DFT results

derived from the RPA on the spins' coupling (on r²SCAN+U's orbitals) predicts that MnSe2O5 [C2/c] (remark: too small to rank the orders) has a RPA stabilization energy of the lowest antiferro- or ferrimagnetic order over FM of 1.6 meV per magnetic atom.
derived from the RPA on the spins' coupling (on r²SCAN+U's orbitals) gives CuVF6 [P-1] a RPA stabilization energy of the lowest antiferro- or ferrimagnetic order over FM of 7 meV per magnetic atom.
derived from the RPA on the spins' coupling (on r²SCAN+U's orbitals) gives Fe(OH)2 [P-3m1] (remark: too small to rank the orders) a RPA stabilization energy of the lowest antiferro- or ferrimagnetic order over FM of 0.0 meV per magnetic atom.
derived from the RPA on the spins' coupling (on r²SCAN+U's orbitals) predicts that SrCo$_2$F$_6$ [P$\bar{3}$1m, No. 162] (remark: too small to rank the orders) has a RPA stabilization energy of the lowest antiferro- or ferrimagnetic order over FM of 0.0 meV per magnetic atom.
derived from the RPA on the spins' coupling (on r²SCAN+U's orbitals) gives CrBrCl2 [C2/m] (remark: too small to rank the orders) a RPA stabilization energy of the lowest antiferro- or ferrimagnetic order over FM of -0.3 meV per magnetic atom.
derived from the RPA on the spins' coupling (on r²SCAN+U's orbitals) gives Mn$_3$Ga$_2$O$_8$ [C2/m, No. 12] (remark: too small to rank the orders) a RPA stabilization energy of the lowest antiferro- or ferrimagnetic order over FM of 4.7 meV per magnetic atom.
derived from the RPA on the spins' coupling (on r²SCAN+U's orbitals) predicts that CoC$_4$H$_2$O$_4$·3H$_2$O [Cc, No. 9] (remark: too small to rank the orders) has a RPA stabilization energy of the lowest antiferro- or ferrimagnetic order over FM of -0.1 meV per magnetic atom.
derived from the RPA on the spins' coupling (on r²SCAN+U's orbitals) gives BaNi$_2$(AsO$_4$)$_2$ [R$\bar{3}$, No. 148] (remark: too small to rank the orders) a RPA stabilization energy of the lowest antiferro- or ferrimagnetic order over FM of 3.5 meV per magnetic atom.
derived from the RPA on the spins' coupling (on r²SCAN+U's orbitals) predicts that Mn(BF$_4$)$_2$ [Pnma, No. 62] (remark: too small to rank the orders) has a RPA stabilization energy of the lowest antiferro- or ferrimagnetic order over FM of 0.1 meV per magnetic atom.
derived from the RPA on the spins' coupling (on r²SCAN+U's orbitals) predicts that grattarolaite (Fe$_3$O$_3$(PO$_4$)) has a RPA stabilization energy of the lowest antiferro- or ferrimagnetic order over FM of 166 meV per magnetic atom.
derived from the RPA on the spins' coupling (on r²SCAN+U's orbitals) gives Ba2InOsO6 [Fm-3m] a RPA stabilization energy of the lowest antiferro- or ferrimagnetic order over FM of 24 meV per magnetic atom.
derived from the RPA on the spins' coupling (on r²SCAN+U's orbitals) predicts that MnP$_4$O$_{11}$ [P2$_1$/c, No. 14] (remark: too small to rank the orders) has a RPA stabilization energy of the lowest antiferro- or ferrimagnetic order over FM of 0.3 meV per magnetic atom.
derived from the RPA on the spins' coupling (on r²SCAN+U's orbitals) gives Ni$_3$(AsO$_4$)$_2$ [Cmce, No. 64] (remark: too small to rank the orders) a RPA stabilization energy of the lowest antiferro- or ferrimagnetic order over FM of 3.4 meV per magnetic atom.
derived from the RPA on the spins' coupling (on r²SCAN+U's orbitals) gives V$_2$Si$_2$O$_7$ [P$\bar{1}$, No. 2] a RPA stabilization energy of the lowest antiferro- or ferrimagnetic order over FM of 6.1 meV per magnetic atom.
derived from the RPA on the spins' coupling (on r²SCAN+U's orbitals) predicts that BaCoO$_2$ [P3$_1$21, No. 152] has a RPA stabilization energy of the lowest antiferro- or ferrimagnetic order over FM of 68 meV per magnetic atom.
derived from the RPA on the spins' coupling (on r²SCAN+U's orbitals) predicts that Li$_2$CrO$_3$ [C2/c, No. 15] (remark: too small to rank the orders) has a RPA stabilization energy of the lowest antiferro- or ferrimagnetic order over FM of 2 meV per magnetic atom.
derived from the RPA on the spins' coupling (on r²SCAN+U's orbitals) gives CrOF [Pmmn, No. 59] (remark: too small to rank the orders) a RPA stabilization energy of the lowest antiferro- or ferrimagnetic order over FM of 1 meV per magnetic atom.
derived from the RPA on the spins' coupling (on r²SCAN+U's orbitals) predicts that MnGaF$_5$ [C2/c, No. 15] (remark: too small to rank the orders) has a RPA stabilization energy of the lowest antiferro- or ferrimagnetic order over FM of 2 meV per magnetic atom.
derived from the RPA on the spins' coupling (on r²SCAN+U's orbitals) gives FeTe3O7Cl [P21/c] a RPA stabilization energy of the lowest antiferro- or ferrimagnetic order over FM of 19 meV per magnetic atom.
derived from the RPA on the spins' coupling (on r²SCAN+U's orbitals) predicts that Mn$_3$Sb$_5$O$_9$I$_3$ [P$\bar{1}$, No. 2] has a RPA stabilization energy of the lowest antiferro- or ferrimagnetic order over FM of 7 meV per magnetic atom.
derived from the RPA on the spins' coupling (on r²SCAN+U's orbitals) gives Fe(C$_4$H$_8$O$_2$)Cl$_2$·2H$_2$O [P2$_1$/c, No. 14] (remark: too small to rank the orders) a RPA stabilization energy of the lowest antiferro- or ferrimagnetic order over FM of 0.2 meV per magnetic atom.
derived from the RPA on the spins' coupling (on r²SCAN+U's orbitals) predicts that Mn2GeO4 [Pbam] has a RPA stabilization energy of the lowest antiferro- or ferrimagnetic order over FM of 71 meV per magnetic atom.
derived from the RPA on the spins' coupling (on r²SCAN+U's orbitals) predicts that Ca$_2$MnF$_6$ [P$\bar{3}$m1, No. 164] (remark: too small to rank the orders) has a RPA stabilization energy of the lowest antiferro- or ferrimagnetic order over FM of 3.6 meV per magnetic atom.
derived from the RPA on the spins' coupling (on r²SCAN+U's orbitals) gives Li$_2$VF$_6$ [P4$_2$/mnm, No. 136] (remark: too small to rank the orders) a RPA stabilization energy of the lowest antiferro- or ferrimagnetic order over FM of 0.0 meV per magnetic atom.